First-principles data

Crystal	Symmetry	Method	Shear modulus [GPa]	Young's modulus [GPa]
orthorhombic barium nickel oxide BaNiO2	Cmcm	r²SCAN+U	31	83